According to MS2, NbCo3Ni2 (P4/mmm) has an electronic density of states near the Fermi level (within about 0.2 eV) of 0.872 states/eV per atom, a spin polarization near the Fermi level of -42.59 % and a largest atomic spin magnetic moment of 1.777 Bohr magnetons. At the r²SCAN-L level, SrPtSbAs (Cm) shows an electronic density of states near the Fermi level (within about 0.4 eV) of 0.337 states/eV per atom.